Calculated properties

According to r²SCAN on HSE06 geometries, Pt on Si's site next to interstitial C in diamond cubic Si (Fd-3m) (charge -1, spin 1/2, about Cs symmetry, nucleus: Si with 4 Si at 2.30 to 2.36 Å, 3.36 Å from the atom with the most spin, mean of 2 alike) has a Voronoi atomic spin population ρ of 0.027 electrons.